Calculations on the Ta_Zr–Y_Zr center in m-zirconium dioxide (charge 0, atom: Ta with 7 O at 1.91 to 2.22 Å, part of the defect) with r2SCAN ΔSCF (remark: such values missed their lab check, which had only other elements; the frozen core may make Ta's shifts 10 to 20% too large) yield a Ta 4f core-level binding energy shift relative to substitutional Ta on the Zr site in charge state +1 of -0.25 eV, an initial-state contribution to the Ta 4f core-level shift relative to substitutional Ta on the Zr site in charge state +1 of -0.27 eV and a final-state component of the Ta 4f CLS (vs. Ta_Zr with q = +1) of 0.02 eV.
Calculations on Mg on Hf's site next to Ta on Hf's site in monoclinic HfO2 (space group P21/c) (charge -1, atom: Ta with 7 O at 1.90 to 2.24 Å, part of the defect) with HSE06 ΔSCF on r2SCAN geometries (remark: such values missed their lab check, which had only other elements; the frozen core may make Ta's shifts 10 to 20% too large) yield a Ta 4f core-level binding energy shift relative to substitutional Ta on the Hf site in charge state +1 of -0.60 eV.